Al2 In1 O6 Sc1 (P-3m1) by DFT (PBE) → Debye temperature derived from elastic moduli 669.3 K
ordered MoS1.5Te0.5 (Pmn2_1) by rev-vdW-DF2 → average volume per atom 19.9 Å³/atom